Calculated properties

## α-cristobalite SiO₂(101) slab terminated by 2.4 Me3SiO and 2.4 OH groups per nm² of surface, intact adsorbed EtCOOH, surface coverage 0.61 nm⁻²
r2SCAN on r2SCAN+rVV10 geometries results
remark: one of several forms of this termination; at best metastable, as a reacted form is lower
vacuum level with the adsorbate relative to that of the adsorbate-free surface: -0.15 eV

## diamond (C), germanium substitutional neighboring a nitrogen substitutional (Ge_C–N_C), charge 0, spin 1/2, about Cs symmetry, nucleus: C with 4 C at 1.49 to 1.55 Å, 1.49 Å from the atom with the most spin, mean of 2 alike
HSE06 hybrid DFT results
carbon-13 contact hyperfine coupling: -26.6 MHz
¹³C anisotropic hyperfine parameter b (A∥ = a + 2b): 1.02 MHz
spin density integrated over the atom's Voronoi cell: -0.002 electrons
spin-up minus spin-down s occupation in the atom's PAW sphere: -0.004 electrons
l = 1 component of the spin population in the atom's PAW sphere: -0.017 electrons

## the reaction chd* → cyclo[CH2CHCHCHCHCH]* + H* on Rh(111) precovered with 11.9 H per nm², 1.01 nm² cell, chd: 1,3-cyclohexadiene
harmonic transition-state theory on optB88-vdW//rev-vdW-DF2 results
remark: the same calculation in rev-vdW-DF2 missed its lab check on clean surfaces' barriers; may be too fast, as any rise to the separated fragments isn't counted
log10(kf/s⁻¹) at 200 °C: 7.6
log10(kf/s⁻¹) at 300 °C: 8.5
log10(kf/s⁻¹) at 400 °C: 9.1

## MoOCl₄* → MoOCl₃* + Cl* on Mo(321) precovered with 7.2 CO/nm², in-plane cell area 1.11 nm²
RPBE//rev-vdW-DF2 results
remark: the layer rearranges into a higher form than its reference, and a lower one may exist; any barrier to entering the layer is left out
TS energy vs. gas-phase reactant: -1.77 eV